Simulation summary

With RPBE//rev-vdW-DF2, we obtain for the splitting of surface-bound CH3CH2I into surface-bound C2H5 and one iodine adatom on iridium (111) precovered with methylcyclopentadienyl at an areal density of 1.9 nm⁻² (1.61 nm² cell) (remark: any barrier to entering the layer is left out; further bonds break past the saddle) an energy of the transition state relative to the gas-phase reactant of 0.85 eV. With r2SCAN, we obtain for PtAl2 (space group No. 225) (fluorite-type structure, under a constant hydrostatic pressure of 4 GPa, in tension along [111], other stresses relaxed, stress and strain counted from the hydrostatic state) (remark: past the first instability in r2SCAN) a volume change (at 30% tensile strain) of 7.8 %, a volume change (at 32.5% tensile strain) of 9.0 %, a volume change (at 33.8% tensile strain) of 9.7 %, a volume change (at 35% tensile strain) of 10.3 %, a volume change (at 36.2% tensile strain) of 10.7 % and a volume change (at 37.5% tensile strain) of 10.7 %. With RPBE//r2SCAN+rVV10, we obtain for the etch step (*O)3SiCl + HF(g) + H2O(g) → (*O)2SiClF + *OH + H2O(g) (HF breaking the Si-O back bond, with H2O as the proton's relay) on α-cristobalite SiO2(101) surface with a coverage of 4.9 Cl/nm² (1.63 nm² cell) (remark: not checked against measurements) a co-adsorption energy of both molecules before reaction (negative if bound) of -0.10 eV, a reaction energy (from the separated reactants to the separated products) of 1.18 eV and a reaction energy (from the separated reactants to the separated products, at the best site found) of 0.08 eV. With DD-PBE0 on HSE06 geometries, we obtain for the oxygen–silicon complex (O_i–Si_La) in hexagonal La2O3 (charge 0, spin 1/2, about C1 symmetry, nucleus: Si with 4 O at 1.65 to 1.66 Å, part of the defect, 3.07 Å from the atom with the most spin) (remark: this charge is never the stable one) a net spin on the atom (in its Voronoi cell) of -0.001 electrons. Calculations on zirconium incorporated on the aluminum sublattice (Zr_Al) in wurtzite AlN (charge 0, spin 1/2, about Cs symmetry, nucleus: Al with 4 N at 1.85 to 1.90 Å, 3.2 Å from the atom with the most spin, mean of 2 alike) with PBEsol on HSE06 geometries yield a net spin on the atom (in its Voronoi cell) of 0.008 electrons. With DD-RSH-CAM, we obtain for gold at an interstitial site (Au_i) in yttrium aluminum garnet (Y3Al5O12) (remark: a lower state may be missing; spin-orbit coupling matters here, and is left out; less sure for a partly filled d or f shell; the carriers may be the host's own; a charge may not be stable; the host's gap may be too wide; this method missed its lab check) a transition level above valence band (+4/+3) of 1.14 eV and a transition level below conduction band (+4/+3) of 6.94 eV. Calculations on Pt at the Σ17 (530)[001] symmetric tilt boundary in bcc Mo (one solute atom per 0.87 nm²) with PBEsol (remark: only its sign in r2SCAN was checked against measurements) yield a Rice-Wang change in the work of separation per solute atom (negative if embrittling) (solute at its most stable site on either fracture surface) of -0.41 eV. Calculations on a surface Ti atom (bonded to 5 N, and to N of the adsorbate; 0.1 Å below the adsorbate-free surface's top heavy atom) beside the adsorbed product of the step SiH2(NHtBu)2 → SiH2(NHtBu)* + NHtBu* on bare (100) face of TiN (coverage 0.86 per nm²) with r2SCAN on r2SCAN+rVV10 geometries (remark: the program warned about the relaxation's electronic state; the product may have lower forms) yield a Bader charge of Ti (ground state) of 1.82 e and a Bader charge of Ti (with the core hole, counting its charge) of 1.44 e. With r2SCAN, we obtain for an extra Rh atom in hydrogenated amorphous silicon carbonitride (SiCN:H) with 21% H (charge +1, Fermi level at mid-gap, mean over cells' lowest sites) (remark: not checked against measurements; the glass is a bond-switching model; the guest binds to a flaw of the glass in some cells; the glass settled further in some cells) a solution energy (against bulk Rh) of 0.34 eV and a solution energy (against a free Rh atom) of -5.06 eV. Calculations on the vacancy–tin complex (V_In–Sn_In) in bixbyite In2O3 (space group No. 206) (on the In site with 6 O neighbours at a mean 2.18 Å and the In site with 6 O neighbours at a mean 2.19 Å, net spin 1 μB at charge -1 and 0 μB at charge -2, in a metastable form at charge -2) with DD-r2SCAN (remark: one charge is never the lowest (negative U); the host also self-traps holes; from an extrapolated curve; such barriers missed their lab check, and real ones can be far lower) yield a classical capture barrier from the configuration-coordinate curves (hole capture at charge -2) of 0.43 eV. With LAK with a full core hole on r2SCAN geometries, we obtain for an O atom (neighbours Ga at 1.93 Å (which has 5 O), Zn at 1.98 Å (4 O), In at 2.25 Å (5 O), In at 2.37 Å (5 O); 2.55 Å from the defect) at an O vacancy (charge 0; the missing O was bonded to 1 In, 1 Ga and 1 Zn; nearest metals Ga at 1.4 Å, In at 1.8 Å, Zn at 2.0 Å, In at 3.6 Å and In at 3.8 Å) in amorphous oxide with a metal composition of In:Ga:Zn = 2:1:1 (remark: such values missed their lab check; a learned potential made the glass) a shift of the onset of the O K-edge absorption (relative to the same atom without the defect) of -0.20 eV and a shift of the centroid of the O K-edge absorption (relative to the same atom without the defect) of -0.02 eV. Calculations on Si3H8* → SiH3SiHSiH3* + H* on Si-terminated C54-TiSi2(111) with 5.9 I/nm² preadsorbed (1.36 nm² cell) with rev-vdW-DF2 (remark: this method missed its lab check on clean surfaces' barriers; the layer has a lower arrangement that the search missed) yield an energy of the transition state relative to the gas-phase reactant of 0.66 eV.